Ca2HfTiO6 (P21/c) (at 300 K) was studied in r²SCAN, where its percentage ratio of third-order to harmonic forces under classical thermal sampling equals 15, its four-phonon share of heat-carrying phonon scattering in per cent equals 8 and its percentage contribution of tunneling to thermal conductivity equals 15.
Zr3Si (P42/n) (at 300 K) was studied in r²SCAN, where its percentage ratio of third-order to harmonic forces under classical thermal sampling equals 14, its four-phonon share of heat-carrying phonon scattering in per cent equals 6 and its percentage contribution of tunneling to thermal conductivity equals 4.